{"formula": "barium copper sulfide Ba2CuS3", "sg": "P-6", "case": "in the Ba2CuSe3 lattice", "xc": "GGA-PBE", "magnetization M [μB/atom]": 0.2}
{"formula": "niobium zirconium titanium oxide Nb2ZrTiO8", "sg": "Pmm2", "xc": "GGA-PBEsol", "remark": "doubtful", "magnetization M [μB/atom]": 0.2}